Simulation summary

Ga dangling bond (backed by two As and one O) with Ge in place of the Ga near the interface of Al2O3 on cation-terminated In0.5Ga0.5As(001), site in In0.5Ga0.5As, distance to interface 2 = 0.3 Å, lower (001) face terminated by cations, next to Al2O3 | DFT-HSE06 (remark: one site in one model; the defect moves or rebonds away from this site; this method missed its lab check) | transition level above valence band of In0.5Ga0.5As (+2/+1) 0.11 eV | transition level above valence band of In0.5Ga0.5As (+1/0) 0.12 eV